Calculated properties

Formula & Symmetry & Case & Functional & Result \\
\hline
ordered In0.75Ga0.25Se & - & two-dimensional structure, in-plane uniaxial ε = +4.8%, ⊥ shortest lattice translation, other dimensions kept constant & DFT-PBE & ionization energy 5.82 eV \\
ordered Ba0.5Sr0.5RuO3 & Amm2 & - & PW91 & average DOS within approximately ±0.2 eV of the Fermi level 0.649 states/eV per atom \\